- SiI₂CH₃* → CH₃* + SiI₂* on Cu(111): r2SCAN+rVV10//rev-vdW-DF2 (remark: not checked against measurements) reaction energy at infinite separation of the adsorbed species -0.12 eV
- the gas-phase dissociative electron attachment e⁻ + Bi(OtBu) → Bi⁻ + OtBu: CCSD(T)//ωB97X-D3(BJ) (remark: not checked against measurements) thermodynamic threshold (T = 0 K) 1.23 eV
- gas-phase dissociation TeCl(OEt)⁺ → Te(OEt) + Cl⁺: ωB97M-V//ωB97X-D3(BJ) (remark: not checked against measurements) 0 K dissociation energy 7.49 eV
- wurtzite GaN in P63mc, In on Ga's site, neutral, 1e20 defects/cm³: HSE06 (partly with r2SCAN force constants) + T-matrix and Boltzmann transport (remark: the same calculation in r2SCAN missed its lab check) average inverse relaxation time for phonon-defect scattering at 1 THz (mass term only) 0.019 ns⁻¹, average inverse relaxation time for phonon-defect scattering at 1.5 THz (mass term only) 0.11 ns⁻¹, average inverse relaxation time for phonon-defect scattering at 2 THz (mass term only) 0.40 ns⁻¹, average inverse relaxation time for phonon-defect scattering at 3 THz (mass term only) 3.6 ns⁻¹, average inverse relaxation time for phonon-defect scattering at 4 THz (mass term only) 30 ns⁻¹, average inverse relaxation time for phonon-defect scattering at 6 THz (mass term only) 20 ns⁻¹